Simulation summary

formula & symmetry & theory & result \\
\hline
monoclinic Ca$_{5}$Se$_{6}$Y & C2/m & r2SCAN+rVV10 & imaginary part of the interband dielectric function at 3 eV 0.16; imaginary part of the interband dielectric function at 5 eV 6.3 \\
CaNiGa5 & P4/mmm & DFT-r2SCAN & imaginary part of the interband dielectric function at 3 eV 16; imaginary part of the interband dielectric function at 5 eV 5.2 \\
SrRuPdGe2 & I-4m2 & DFT-r2SCAN & imaginary part of the interband dielectric function at 0.5 eV 21; imaginary part of the interband dielectric function at 0.75 eV 23; imaginary part of the interband dielectric function at 1 eV 21; imaginary part of the interband dielectric function at 1.25 eV 19; imaginary part of the interband dielectric function at 1.5 eV 21; imaginary part of the interband dielectric function at 2 eV 15 \\
rhombohedral Al$_{8}$Sc$_{3}$Y & R3m & DFT-r2SCAN & imaginary part of the interband dielectric function at 0.5 eV 51; imaginary part of the interband dielectric function at 0.75 eV 23; imaginary part of the interband dielectric function at 1 eV 22; imaginary part of the interband dielectric function at 1.25 eV 27; imaginary part of the interband dielectric function at 1.5 eV 33; imaginary part of the interband dielectric function at 2 eV 39 \\
Ca3Mg7Ag4 & C2/m & DFT-r2SCAN & imaginary part of the interband dielectric function at 0.5 eV 131; imaginary part of the interband dielectric function at 0.75 eV 72; imaginary part of the interband dielectric function at 1 eV 37; imaginary part of the interband dielectric function at 1.25 eV 19; imaginary part of the interband dielectric function at 1.5 eV 13; imaginary part of the interband dielectric function at 2 eV 6.0 \\
Mg$_3$Ir$_3$Cu$_2$B & P$\bar{6}$2m & DFT-r2SCAN & imaginary part of the interband dielectric function at 0.5 eV 77; imaginary part of the interband dielectric function at 0.75 eV 47; imaginary part of the interband dielectric function at 1 eV 32; imaginary part of the interband dielectric function at 1.25 eV 21; imaginary part of the interband dielectric function at 1.5 eV 17; imaginary part of the interband dielectric function at 2 eV 15 \\
orthorhombic ScSi$_{2}$Y & Amm2 & DFT-r2SCAN & imaginary part of the interband dielectric function at 0.5 eV 10; imaginary part of the interband dielectric function at 0.75 eV 27; imaginary part of the interband dielectric function at 1 eV 21; imaginary part of the interband dielectric function at 1.25 eV 15; imaginary part of the interband dielectric function at 1.5 eV 12; imaginary part of the interband dielectric function at 2 eV 13 \\
orthorhombic Ge$_{3}$LaSr & Cmcm & DFT-r2SCAN & imaginary part of the interband dielectric function at 3 eV 15; imaginary part of the interband dielectric function at 5 eV 7.1 \\
Ba3Pt7Au2 & R-3m & DFT-r2SCAN & imaginary part of the interband dielectric function at 0.5 eV 34; imaginary part of the interband dielectric function at 0.75 eV 19; imaginary part of the interband dielectric function at 1 eV 22; imaginary part of the interband dielectric function at 1.25 eV 23; imaginary part of the interband dielectric function at 1.5 eV 31; imaginary part of the interband dielectric function at 2 eV 24 \\
tetragonal CuPd$_{6}$W & P4/mmm & DFT-r2SCAN & imaginary part of the interband dielectric function at 3 eV 19; imaginary part of the interband dielectric function at 5 eV 6.4 \\
rhombohedral In$_{3}$MgTe$_{8}$Y$_{3}$ & R-3m & r2SCAN+rVV10 & imaginary part of the interband dielectric function at 3 eV 15; imaginary part of the interband dielectric function at 5 eV 9.4 \\
tetragonal BaGe$_{2}$Mg$_{4}$Si & P4/mmm & DFT-r2SCAN & imaginary part of the interband dielectric function at 3 eV 25; imaginary part of the interband dielectric function at 5 eV 6.5 \\
Y3CBi & Pm-3m & DFT-r2SCAN & imaginary part of the interband dielectric function at 3 eV 8.6; imaginary part of the interband dielectric function at 5 eV 8.4 \\
orthorhombic Au$_{3}$Mg$_{2}$ & Fdd2 & DFT-r2SCAN & imaginary part of the interband dielectric function at 3 eV 7.6; imaginary part of the interband dielectric function at 5 eV 3.7 \\
tetragonal FeHoSi & P4/nmm & DFT-r2SCAN & imaginary part of the interband dielectric function at 3 eV 10; imaginary part of the interband dielectric function at 5 eV 8.1 \\
orthorhombic O$_{7}$SeY$_{3}$ & C222$_{1}$ & DFT-r2SCAN & imaginary part of the interband dielectric function at 0.5 eV 0.24; imaginary part of the interband dielectric function at 0.75 eV 0.22; imaginary part of the interband dielectric function at 1 eV 0.28; imaginary part of the interband dielectric function at 1.25 eV 0.04; imaginary part of the interband dielectric function at 1.5 eV 0.00; imaginary part of the interband dielectric function at 2 eV 0.17 \\